Crystal & Symmetry & System & Theory & Result \\
\hline
tetragonal platinum palladium silicide (PtPdSi$_{4}$) & P4/mmm & at 5 GPa & DFT (PBEsol) & density of states within about 0.2 eV of the Fermi level 0.321 states/eV per atom \\
Mg2Si2GeO8 & C2 & - & DFT (PBEsol) & lowest optical phonon at the zone centre (negative if imaginary) 198.6 cm⁻¹; mean electronic relative permittivity 3.276; long-wavelength refractive index (mean over directions) 1.810 \\
tetragonal intermetallic HfWCu & P4/nmm & - & HSE12 & density of states within about 0.2 eV of the Fermi level 0.324 states/eV per atom \\
tetragonal Ba$_{3}$STe$_{2}$ & I4/mmm & - & r2SCAN meta-GGA & formation energy -2.17 eV per atom \\
tetragonal ordered HgS$_{0.8}$Se$_{0.2}$ & I4/mmm & - & PET-OMAD-S (machine-learned potential) & volume 20.8 Å³ per atom \\
tetragonal ScB$_{3}$N$_{4}$ & P$\bar{4}$m2 & - & r2SCAN+D3(BJ) & calculated smallest direct gap 1.410 eV \\
orthorhombic iridium silicide (IrSi$_{2}$) & Pnnm & - & r2SCAN meta-GGA & density of states within about 0.4 eV of the Fermi level 0.315 states/eV per atom; highest zone-centre vibration of the computed cell 470.5 cm⁻¹ \\
Sc2NbB6 & P6/mmm & - & DFT-LDA & formation energy -0.99 eV per atom \\